DFT results

We ran r²SCAN on the scandium nickel silicide Sc4Ni7Si6 (Im-3m) and found that its bulk modulus is 145 GPa. When BaSiOS2 (P21) is calculated with r2SCAN+rVV10, the density is 3.41 g/cm³, the energy above competing phases is 84 meV/atom and the cohesive energy is 5.38 eV/atom.